DFT results

compound & symmetry & theory & remark & enthalpy of formation [eV/atom] & experiment \\
\hline
AlInS$_{3}$ & Cc, No. 9 & DFT-r2SCAN & - & -0.99 & - \\
scacchite (manganous chloride) & - & DFT (LDA) & not the ground state; doubtful: it includes the strain energy of another functional's geometry & -1.02 & formation enthalpy = -481 kJ/mol (trigonal, 298 K) \\